At the GGA-PBEsol level, Mg2ZrO4 in Pbam shows an incompressibility of 141 GPa. According to PET-OMat-S (machine-learned potential), CuAg₃ in P6̄m2, #187 has an incompressibility of 96 GPa. According to GGA-PBEsol, CaTaGe in P4/nmm, #129 has an incompressibility of 69 GPa. At the GGA-PBEsol level, BaSrCu₄ in Immm, #71 shows an incompressibility of 49 GPa. In the lab, AgCl (Fm-3m) shows a bulk modulus of 43.9 GPa. At the GGA-PBEsol level, rock-salt AgCl in Fm3̄m, #225 shows an incompressibility of 57 GPa. According to SevenNet-l3i5 (machine-learned potential), InNi₂Ga in P4/mmm, #123 has an incompressibility of 127 GPa. At the GGA-PBEsol level, LaHgPO in P4/nmm, #129 shows an incompressibility of 76 GPa. According to GGA-PBEsol, MgBeZn2O4 in I-42m has an incompressibility of 154 GPa. According to PET-OMat-S (machine-learned potential), Ba4Ag3AuAs2P2 in Imm2 has an incompressibility of 49 GPa. According to AM05, NaLiTlSb in R3m, #160 (remark: doubtful: it relaxed to a cell whose proportions differ from the given one's by over 8%) has an incompressibility of 15 GPa. According to PET-MAD-S 1.6 (machine-learned potential), CaMg₂P₂O₈ in P3̄, #147 has an incompressibility of 87 GPa. According to GGA-PBEsol, Cu₃Hg₂In₃Te₈ in P4̄, #81 has an incompressibility of 48 GPa. According to HSE, Hf₃TiPd₂ in P4mm, #99 has an incompressibility of 137 GPa. According to PET-OMat-S (machine-learned potential), Ga₃SnCN₃ in Pm, #6 has an incompressibility of 148 GPa. At the rVV10 level, NbPt₃S₈ in P3̄m1, #164 shows an incompressibility of 47 GPa. According to MACE-MPA-0 (machine-learned potential), Ti₂NbGe₂Si₄ in C222, #21 has an incompressibility of 174 GPa. At the HSE level, Nb2Mo3 in R-3m shows an incompressibility of 243 GPa. At the rVV10 level, Y₂SiBr₂ in R3̄m, #166 shows an incompressibility of 30 GPa. At the rVV10 level, HfMoS₃Te in P3m1, #156 shows an incompressibility of 48 GPa. At the GGA-PBEsol level, Sc₂YN₃ in P3̄m1, #164 shows an incompressibility of 195 GPa. According to PET-OMat-S (machine-learned potential), GePbSi₂C₃Sn in Cm, #8 has an incompressibility of 109 GPa. At the PET-OMAD-S (machine-learned potential) level, Pt₂AuCu in P4mm, #99 shows an incompressibility of 206 GPa. According to MACE-MPA-0 (machine-learned potential), Ga3BNAs3 in Cm has an incompressibility of 58 GPa. According to PET-OMat-S (machine-learned potential), Sc₃Cu₃SiGe₂ in P6̄2m, #189 has an incompressibility of 108 GPa.